First-principles data

LiV2O5 (Pmn21) / derived from Berry phases for the Born charges (r2SCAN+U) / largest principal Born charge of V 5.22 e
pyrochlore Lu₂V₂O₇ (Fd3̄m) / derived from Berry phases for the Born charges (r2SCAN+U) / largest principal Born charge of V 6.77 e